Ba2PtGaAl2 in P4mm | r²SCAN | V_zz(Ga): 1.62 ×10²¹ V/m² | η of the EFG at Ga: 0.00 | magnitude of C_Q(Ga): 6.69 MHz | highest Ga NQR frequency: 3.34 MHz | V_zz(Al): 1.79 ×10²¹ V/m² | η of the EFG at Al: 0.11
TiZnFr2S4 in Fddd | r2SCAN+rVV10 | V_zz(Ti): 0.45 ×10²¹ V/m² | η of the EFG at Ti: 0.06 | magnitude of C_Q(Ti): 2.69 MHz | highest Ti NQR frequency: 0.576 MHz | V_zz(S): 5.42 ×10²¹ V/m² | η of the EFG at S: 0.11
VHfB4 in P6/mmm | r²SCAN | V_zz(Hf): 12.5 ×10²¹ V/m² | η of the EFG at Hf: 0.00 | magnitude of C_Q(Hf): 1022 MHz | highest Hf NQR frequency: 219 MHz | V_zz(V): -0.38 ×10²¹ V/m² | η of the EFG at V: 0.00
ordered Hf0.5Zr1.5Ni in P4mm | r²SCAN | V_zz(Hf): 9.00 ×10²¹ V/m² | η of the EFG at Hf: 0.06 | magnitude of C_Q(Hf): 733 MHz | highest Hf NQR frequency: 157 MHz
Ba4SnP4 in P42/nmc | r2SCAN+rVV10 | V_zz(Ba): -6.24 ×10²¹ V/m² | η of the EFG at Ba: 0.51 | magnitude of C_Q(Ba): 35.6 MHz | highest Ba NQR frequency: 18.6 MHz | V_zz(Sn): 0.021 ×10²¹ V/m² | η of the EFG at Sn: 0.00
Pd8Ti2Zr in C2/m | r²SCAN | V_zz(Zr): -2.50 ×10²¹ V/m² | η of the EFG at Zr: 0.97 | magnitude of C_Q(Zr): 10.7 MHz | highest Zr NQR frequency: 2.83 MHz | V_zz(Ti): -0.36 ×10²¹ V/m² | η of the EFG at Ti: 0.55
Ga3MgBa3 in P6_3/mmc | r²SCAN | V_zz(Mg): -0.24 ×10²¹ V/m² | η of the EFG at Mg: 0.02 | magnitude of C_Q(Mg): 1.14 MHz | highest Mg NQR frequency: 0.343 MHz
PtNi9Ti2 in P4/mmm | r²SCAN | V_zz(Ti): 0.04 ×10²¹ V/m²
Cr2SnTeO8 in Cmmm | r2SCAN+U | V_zz(Te): -5.65 ×10²¹ V/m² | η of the EFG at Te: 0.36
Ba2Ni3As4 in Fmmm | r²SCAN | V_zz(Ba): -7.49 ×10²¹ V/m² | η of the EFG at Ba: 0.94 | magnitude of C_Q(Ba): 42.8 MHz | highest Ba NQR frequency: 24.4 MHz | V_zz(As): -12.3 ×10²¹ V/m² | η of the EFG at As: 0.02
cubic perovskite CsGeBr3 | r2SCAN+rVV10 | V_zz(Cs): 0.00 ×10²¹ V/m² | V_zz(Ge): 0.00 ×10²¹ V/m² | V_zz(Br): 29.9 ×10²¹ V/m² | η of the EFG at Br: 0.00 | magnitude of C_Q(Br): 224 MHz | highest Br NQR frequency: 112 MHz
La5BaS8 in I-4 | r²SCAN | V_zz(Ba): 3.65 ×10²¹ V/m² | η of the EFG at Ba: 0.00 | magnitude of C_Q(Ba): 20.9 MHz | highest Ba NQR frequency: 10.4 MHz
Al3Co2Sr in Cmcm | r²SCAN | V_zz(Sr): -5.69 ×10²¹ V/m² | η of the EFG at Sr: 0.02 | magnitude of C_Q(Sr): 42.0 MHz | highest Sr NQR frequency: 6.99 MHz | V_zz(Co): -1.51 ×10²¹ V/m² | η of the EFG at Co: 0.01
MnWP2 in P6_3/mmc | r²SCAN | V_zz(W): -10.1 ×10²¹ V/m² | η of the EFG at W: 0.00 | V_zz(Mn): -2.83 ×10²¹ V/m² | η of the EFG at Mn: 0.00 | magnitude of C_Q(Mn): 22.6 MHz | highest Mn NQR frequency: 6.78 MHz
CaLaTi2O6 in Pc | r2SCAN+U | V_zz(Ca): -2.09 ×10²¹ V/m² | η of the EFG at Ca: 0.25 | magnitude of C_Q(Ca): 2.06 MHz | highest Ca NQR frequency: 0.438 MHz | V_zz(La): -10.2 ×10²¹ V/m² | η of the EFG at La: 0.55
MnPbCs2Cl6 in Fm-3m | r2SCAN+U+rVV10 | V_zz(Cs): 0.00 ×10²¹ V/m² | V_zz(Pb): -0.20 ×10²¹ V/m² | η of the EFG at Pb: 0.00 | V_zz(Mn): 0.00 ×10²¹ V/m² | V_zz(Cl): 8.82 ×10²¹ V/m² | η of the EFG at Cl: 0.00